| Formula | Symmetry | System | Method | Remark | Result |
|---|---|---|---|---|---|
| 4H-silicon carbide | No. 186 | Cl at the C position adjacent to vanadium at the Si position, 4H polytype, charge +3, spin 1/2, on the quasi-cubic site of C and the quasi-cubic site of Si, about Cs symmetry, nucleus: C with 3 Si at 1.87 to 1.92 Å and 1 V at 1.88 Å, 1.88 Å from the atom with the most spin | r²SCAN on HSE06 geometries | in a test radical the isotropic part was over 25% off the all-electron value | isotropic ¹³C hyperfine coupling a -18.6 MHz; axial ¹³C hyperfine coupling b (A∥ = a + 2b) -1.95 MHz |
| C (carbon) | No. 227 | Mg substitutional adjacent to a N substitutional, charge +1, spin 1, about C3v symmetry, nucleus: C with 4 C at 1.53 to 1.54 Å, 3.7 Å from the atom with the most spin, mean of 6 alike | HSE06 | - | isotropic ¹³C hyperfine coupling a 2.59 MHz; axial ¹³C hyperfine coupling b (A∥ = a + 2b) 0.80 MHz; net spin on the atom (in its Voronoi cell) 0.009 electrons; net s spin on the atom (in its PAW sphere) 0.001 electrons; net p spin on the atom (in its PAW sphere) 0.006 electrons |